We ran r²SCAN on monoclinic Ca₄Si₉O₁₉F₆ in P2 and found that its ε∞ is 2.32, its min ω_opt(Γ) is 29 cm⁻¹ and its highest Γ-point phonon frequency including LO–TO splitting is 1249 cm⁻¹.

When cubic NbRhZn₂ in F4̄3m is calculated with r²SCAN, the formation energy from the elements is -0.33 eV atom⁻¹.

When Ba4Bi2O in I4/mmm is calculated with r2SCAN+rVV10, the computed electronic band gap is 0.84 eV.

We ran r2SCAN+rVV10 on Cs2TeCl in C2/m and found that its computed electronic band gap is 1.43 eV.

We ran r²SCAN on cubic NaCoC₄O₄ in P4̄3m and found that its formation energy from the elements is -0.82 eV atom⁻¹.

We ran r²SCAN on BaPb2O3 in R-3m and found that its ρ_calc is 6.93 g/cm3.

We ran r2SCAN, of the electrons alone, at long wavelengths on LiSrSb in Pnma and found that its optical birefringence is 0.051 and its refractive index (RI) is 2.920.

We ran r2SCAN+D4 on Nb2Te in P4/mmm and found that its mean atomic volume is 21.9 Å³/atom.